According to r²SCAN, P incorporated on the N sublattice in β-silicon nitride [P6<sub>3</sub>/m, #176] (P at the 6h N site, relaxed off-centre, charge -2) has a P off-site displacement Δr of 0.78 Å.